Computed values

Task: estimate the r²SCAN result for Zn at the Σ11 (332)[1-10] symmetric tilt grain boundary in fcc Cu (one solute atom per 1.20 nm²) (remark: not checked against measurements).
Answer: segregation energy to the free surface, referenced to a substitutional solute in bulk Cu, most favourable site on either fracture surface (negative favours segregation) -0.28 eV

Q: What does r²SCAN give for In at the coincidence-site interface formed by Cu(111) and wurtzite-type AlN(0001) with Al termination (A = 0.72 nm² per solute, coincidence lattice of 13:9 surface meshes, azimuthal rotation 13.9°, AlN strained by -2.2% and -2.2%) (remark: not checked against measurements; an idealized interface, with no sites tried inside the AlN; the conductor would break within itself first)?
A: The solute segregation energy to the free Cu fracture surface relative to a substitutional site in bulk Cu (negative if bound) is -1.23 eV.

Task: estimate the r²SCAN+rVV10 result for Mn at the coincidence interface of Cu(111) with two sheets of 2H-MoS2 (A = 1.04 nm² per solute, coincidence lattice of 19:12 surface meshes, azimuthal rotation 6.6°, MoS2 strained by -0.2% and -0.2%) (remark: not checked against measurements; an idealized interface, with no sites tried inside the MoS2; includes a transfer of charge that parted faces wouldn't have).
Answer: surface segregation energy, substitutional solute in bulk Cu to the MoS2 fracture surface, negative if bound 2.28 eV

Q: What does r²SCAN give for La at the coincidence interface of Cu(111) with Ru(0001) (one solute atom per 0.72 nm², matched at 13:12 surface cells, rotated by 16.1°, Ru strained by -2.7% and -2.7%) (remark: not checked against measurements; an idealized interface, with no sites tried inside the Ru; the conductor would break within itself first)?
A: The solute segregation energy to the free Cu fracture surface relative to a substitutional site in bulk Cu (negative if bound) is -3.26 eV.